Calculated properties

LDA run on antipolar orthorhombic (Pbca) Hf0.5Zr0.5O2 doped with 3.12 cat.% Ba, charge-compensated by oxygen vacancies on 1.56% of the O sites, clamped to the polar phase's (111) plane at -1% biaxial strain, in its own lowest orientation, one quasi-random Zr16Hf15BaO63 cell (remark: not checked against measurements) finished: pseudocubic lattice parameter, shortest axis = 4.964 angstrom, second-longest pseudocubic lattice parameter = 5.034 angstrom, long-axis lattice parameter of the pseudocubic cell = 5.196 angstrom